Calculated properties

According to r2SCAN on HSE06 geometries, the Li_Ga–F_i center in α-GaN (charge -2, spin 1/2, about Cs symmetry, nucleus: F with 1 Li at 1.76 Å, part of the defect, 2.18 Å from the atom with the most spin) (remark: in a test radical the isotropic part was over 25% off the all-electron value) has an isotropic ¹⁹F hyperfine coupling a of 300 MHz and an axial ¹⁹F hyperfine coupling b (A∥ = a + 2b) of 177 MHz.